{"formula": "HfO₂(001) [P4₂/nmc] grown on ScNbO₄(010) [P2/c]", "xc": "r2SCAN+rVV10 with HSE06 band edges", "valence band offset of HfO₂ with respect to ScNbO₄ [eV]": 0.131, "conduction band offset of HfO₂ with respect to ScNbO₄ [eV]": 1.30}
{"formula": "Bi₂Al₄O₉(010) [Pbam]/CoF₂(100) [P4₂/mnm] junction", "xc": "r2SCAN+rVV10", "interface separation energy [J m-2]": 0.629, "shortest film–substrate distance [angstrom]": 1.98, "interface dipole potential step ΔV [eV]": -2.13}
{"formula": "interface of AlSb with In₀.₆₂₅Ga₀.₃₇₅As₀.₄₃₇₅Sb₀.₅₆₂₅, strained to AlSb (001)", "xc": "HSE06 + spin-orbit coupling", "conduction band offset of In₀.₆₂₅Ga₀.₃₇₅As₀.₄₃₇₅Sb₀.₅₆₂₅ with respect to AlSb [eV]": -1.15, "valence band offset of AlSb with respect to In₀.₆₂₅Ga₀.₃₇₅As₀.₄₃₇₅Sb₀.₅₆₂₅ [eV]": -0.255, "computed band gap Eg of AlSb [eV]": 1.54, "computed band gap Eg of In₀.₆₂₅Ga₀.₃₇₅As₀.₄₃₇₅Sb₀.₅₆₂₅ [eV]": 0.141}
{"formula": "Ti₃InN(110) [Pm3̄m]/KLuS₂(101̄4) [R3̄m] junction", "xc": "r2SCAN+rVV10", "shortest film–substrate distance [angstrom]": 2.33, "interface dipole potential step ΔV [eV]": 1.07}
{"formula": "Sr₄P₂O(001) [I4/mmm]/MoSe₂(0001) [P6₃/mmc] junction", "xc": "r2SCAN+rVV10", "interface separation energy [J m-2]": 0.502, "shortest film–substrate distance [angstrom]": 3.13, "interface dipole potential step ΔV [eV]": -1.05}
{"formula": "NiAl(110) [Pm3̄m]/BaTiO₃(010) [Amm2] junction", "xc": "r2SCAN+rVV10", "remark": "this method failed a lab check: work of separation", "interface separation energy [J m-2]": 1.30}
{"formula": "Li(110) [Im3̄m]/TbMg(110) [Pm3̄m] junction, coincidence cell 3", "xc": "r2SCAN+rVV10", "interface separation energy [J m-2]": 1.38, "shortest film–substrate distance [angstrom]": 2.85, "ΔΦ (Li relative to TbMg) [eV]": -0.424}
{"formula": "PtGe₂(010) [Pnnm]/ZrO₂(111̄) [P2₁/c] junction", "xc": "r2SCAN+rVV10", "remark": "this method failed a lab check: work of separation", "interface separation energy [J m-2]": 0.863}
{"formula": "V₃S(110) [I4̄2m]/LaMg(110) [Pm3̄m] junction", "xc": "r2SCAN+rVV10", "interface separation energy [J m-2]": 2.34, "shortest film–substrate distance [angstrom]": 2.63, "ΔΦ (V₃S relative to LaMg) [eV]": 0.326}
{"formula": "ZnGeO₃(0001) [R3̄]/BN(0001) [P6₃/mmc] junction", "xc": "r2SCAN+rVV10", "interface separation energy [J m-2]": 0.538, "shortest film–substrate distance [angstrom]": 2.52, "interface dipole potential step ΔV [eV]": 1.02}
{"formula": "Pt(100) [Fm3̄m]/NdMg₂(100) [Fd3̄m] junction", "xc": "r2SCAN+rVV10", "interface separation energy [J m-2]": 4.45, "shortest film–substrate distance [angstrom]": 2.57, "ΔΦ (Pt relative to NdMg₂) [eV]": 2.77}
{"formula": "GaSb/In0.8125Ga0.1875As0.875Sb0.125 on GaSb(001)", "xc": "HSE06 + spin-orbit coupling", "conduction band offset of In₀.₈₁₂₅Ga₀.₁₈₇₅As₀.₈₇₅Sb₀.₁₂₅ with respect to GaSb [eV]": -0.875, "valence band offset of GaSb with respect to In₀.₈₁₂₅Ga₀.₁₈₇₅As₀.₈₇₅Sb₀.₁₂₅ [eV]": 0.427, "computed band gap Eg of GaSb [eV]": 0.589, "computed band gap Eg of In₀.₈₁₂₅Ga₀.₁₈₇₅As₀.₈₇₅Sb₀.₁₂₅ [eV]": 0.141}
{"formula": "Ag(111) deposited on Y₂Si₂O₇(110) (thortveitite type)", "xc": "r2SCAN+rVV10", "vertical distance across the interface [angstrom]": 2.39}
{"formula": "Cu₃Au(100) [Pm3̄m] on WO₃(001) [P4/nmm]", "xc": "r2SCAN+rVV10 with HSE06 band edges", "remark": "this method failed a lab check: a barrier's change between two metals on one substrate", "n-type barrier height [eV]": -0.821, "p-type barrier height [eV]": 2.49}
{"formula": "SrAu₂O₄(110) [I4₁/a]/BN(0001) [P6₃/mmc] junction", "xc": "r2SCAN+rVV10", "interface separation energy [J m-2]": 0.459, "shortest film–substrate distance [angstrom]": 1.51, "interface dipole potential step ΔV [eV]": 0.0602}
{"formula": "YIr₂(110) [Fd3̄m]/Ga₂AsP(112) [P4̄m2] [zincblende (110)] junction", "xc": "r2SCAN+rVV10", "shortest film–substrate distance [angstrom]": 2.27, "interface dipole potential step ΔV [eV]": -0.218}
{"formula": "P213 PdGa(110) on Pm-3m PbTiO3(110)", "xc": "r2SCAN+rVV10 with HSE06 band edges", "remark": "this method failed a lab check: a barrier's change between two metals on one substrate", "n-type barrier height [eV]": 0.448, "p-type barrier height [eV]": 2.26}
{"formula": "Fm-3m Ag(111) on R-3 La4Ti3O12(0001)", "xc": "r2SCAN+rVV10 with HSE06 band edges", "remark": "this method failed a lab check: a barrier's change between two metals on one substrate", "n-type barrier height [eV]": 1.19, "p-type barrier height [eV]": 3.31}
{"formula": "RhSi(111) [P2₁3] on Ca₂SnO₄(010) [Pbam]", "xc": "r2SCAN+rVV10 with HSE06 band edges", "remark": "this method failed a lab check: a barrier's change between two metals on one substrate", "n-type barrier height [eV]": 1.45, "p-type barrier height [eV]": 3.03}
{"formula": "MgGeP₂(110) [I4̄2d] grown on ZrS₂(0001) [P3̄m1]", "xc": "r2SCAN+rVV10 with HSE06 band edges", "valence band offset of MgGeP₂ with respect to ZrS₂ [eV]": 0.935, "conduction band offset of MgGeP₂ with respect to ZrS₂ [eV]": 1.35}
{"formula": "Sr₂Nb₅O₉(001) [P4/mmm]/Au(100) [Fm3̄m] junction", "xc": "r2SCAN+rVV10", "interface separation energy [J m-2]": 1.62, "shortest film–substrate distance [angstrom]": 3.35, "ΔΦ (Sr₂Nb₅O₉ relative to Au) [eV]": -3.62}
{"formula": "TiRu(110) [Pm3̄m]/InP(110) [F4̄3m] junction", "xc": "r2SCAN+rVV10", "remark": "this method failed a lab check: work of separation", "interface separation energy [J m-2]": 2.65}
{"formula": "Xe(111) [Fm3̄m]/Sr₃V₂O₈(0001) [R3̄m] junction", "xc": "r2SCAN+rVV10", "interface separation energy [J m-2]": 0.212, "shortest film–substrate distance [angstrom]": 3.49, "interface dipole potential step ΔV [eV]": 0.128}
{"formula": "Fm-3m Pt(100) on R-3m CuGaO2(01-12)", "xc": "r2SCAN+rVV10", "shortest film–substrate distance [angstrom]": 2.15, "interface dipole potential step ΔV [eV]": 0.970}
{"formula": "Au(111) [Fm3̄m] on SrCaGe(100) [Pnma]", "xc": "r2SCAN+rVV10 with HSE06 band edges", "remark": "this method failed a lab check: a barrier's change between two metals on one substrate", "n-type barrier height [eV]": 0.735, "p-type barrier height [eV]": 0.121}
{"formula": "Ru(101̄0) [P6₃/mmc]/MgTe(101̄0) [P6₃mc] junction", "xc": "r2SCAN+rVV10", "remark": "this method failed a lab check: work of separation", "interface separation energy [J m-2]": 1.82}
{"formula": "a-Sc₂O₃/GaN gate stack", "xc": "r2SCAN with hybrid band edges", "remark": "a learned potential made the glass", "valence band discontinuity (barrier for holes) [eV]": 1.07, "observed": "the interface of GaN with Sc2O3: valence band offset 0.4 eV (GaN's edge is the higher, plasma-enhanced MBE film, XPS)"}
{"formula": "Ta(110) [Im3̄m]/MgS(100) [Fm3̄m] junction, coincidence cell 2", "xc": "r2SCAN+rVV10", "remark": "this method failed a lab check: work of separation", "interface separation energy [J m-2]": 1.43}
{"formula": "a-Al₀.₈Si₀.₂O₀.₉₇N₀.₄₂/GaN gate stack", "xc": "r2SCAN with hybrid band edges", "remark": "a learned potential made the glass", "valence band discontinuity (barrier for holes) [eV]": 0.280}
{"formula": "SrPd₂(111) [Fd3̄m]/Y₂SiO₅(111̄) [C2/c] junction", "xc": "r2SCAN+rVV10", "shortest film–substrate distance [angstrom]": 2.41, "interface dipole potential step ΔV [eV]": 0.594}
{"formula": "Pbcn Rh2S3(001) on Pm-3m BaSnO3(110)", "xc": "r2SCAN+rVV10", "interface separation energy [J m-2]": 1.69, "shortest film–substrate distance [angstrom]": 2.10, "interface dipole potential step ΔV [eV]": 0.709}
{"formula": "HfTe₂(0001) [P3̄m1] on Ca₄As₂O(101) [I4/mmm]", "xc": "r2SCAN+rVV10 with HSE06 band edges", "remark": "this method failed a lab check: a barrier's change between two metals on one substrate", "n-type barrier height [eV]": 1.71, "p-type barrier height [eV]": 0.153}